Calculated properties

ordered Mg2IrSn0.5Si0.5 (P-6m2, no. 187) was studied in r²SCAN, where its absorptive part of the interband relative permittivity at 0.5 eV equals 9.4, its absorptive part of the interband relative permittivity at 0.75 eV equals 10, its absorptive part of the interband relative permittivity at 1 eV equals 12, its absorptive part of the interband relative permittivity at 1.25 eV equals 17, its absorptive part of the interband relative permittivity at 1.5 eV equals 12 and its absorptive part of the interband relative permittivity at 2 eV equals 14.
Within r²SCAN, AlMgYZn (F-43m, no. 216) is found to have an absorptive part of the interband relative permittivity at 0.5 eV of 98, an absorptive part of the interband relative permittivity at 0.75 eV of 77, an absorptive part of the interband relative permittivity at 1 eV of 47, an absorptive part of the interband relative permittivity at 1.25 eV of 20, an absorptive part of the interband relative permittivity at 1.5 eV of 12 and an absorptive part of the interband relative permittivity at 2 eV of 15.
AlRu2Sc2 (Immm, no. 71) was studied in r²SCAN, where its absorptive part of the interband relative permittivity at 3 eV equals 16 and its absorptive part of the interband relative permittivity at 5 eV equals 8.4.
Within r²SCAN, TiV2Fe (Immm) is found to have an absorptive part of the interband relative permittivity at 0.5 eV of 20, an absorptive part of the interband relative permittivity at 0.75 eV of 26, an absorptive part of the interband relative permittivity at 1 eV of 36, an absorptive part of the interband relative permittivity at 1.25 eV of 44, an absorptive part of the interband relative permittivity at 1.5 eV of 41 and an absorptive part of the interband relative permittivity at 2 eV of 38.
Within r²SCAN, AlBaMgZn2 (I-4m2, no. 119) is found to have an absorptive part of the interband relative permittivity at 0.5 eV of 39, an absorptive part of the interband relative permittivity at 0.75 eV of 38, an absorptive part of the interband relative permittivity at 1 eV of 37, an absorptive part of the interband relative permittivity at 1.25 eV of 29, an absorptive part of the interband relative permittivity at 1.5 eV of 19 and an absorptive part of the interband relative permittivity at 2 eV of 22.
Ca2Cu4Ge4Y (Immm, no. 71) was studied in r²SCAN, where its absorptive part of the interband relative permittivity at 3 eV equals 13 and its absorptive part of the interband relative permittivity at 5 eV equals 7.6.
Ta4Sn (C2/m) was studied in r²SCAN, where its absorptive part of the interband relative permittivity at 3 eV equals 18 and its absorptive part of the interband relative permittivity at 5 eV equals 16.
Mo6Nb5V (Immm, no. 71) was studied in r²SCAN, where its absorptive part of the interband relative permittivity at 3 eV equals 20 and its absorptive part of the interband relative permittivity at 5 eV equals 19.
CoMoNb2 (P4/mmm, no. 123) was studied in r²SCAN, where its absorptive part of the interband relative permittivity at 3 eV equals 23 and its absorptive part of the interband relative permittivity at 5 eV equals 13.
Al2Au3Pd (C2/m, no. 12) was studied in r²SCAN, where its absorptive part of the interband relative permittivity at 3 eV equals 9.6 and its absorptive part of the interband relative permittivity at 5 eV equals 5.5.
Within r²SCAN, BaCuGa (P213) is found to have an absorptive part of the interband relative permittivity at 0.5 eV of 46, an absorptive part of the interband relative permittivity at 0.75 eV of 37, an absorptive part of the interband relative permittivity at 1 eV of 30, an absorptive part of the interband relative permittivity at 1.25 eV of 26, an absorptive part of the interband relative permittivity at 1.5 eV of 30 and an absorptive part of the interband relative permittivity at 2 eV of 19.
Au2Ga9La3 (Immm, no. 71) was studied in r²SCAN, where its absorptive part of the interband relative permittivity at 3 eV equals 16 and its absorptive part of the interband relative permittivity at 5 eV equals 7.3.